According to HSE, LaNi$_{2}$Sn$_{2}$ (P4/nmm) (r2SCAN lattice parameters and atomic positions) has a mean Fermi velocity of 6.68 ×10⁵ m/s.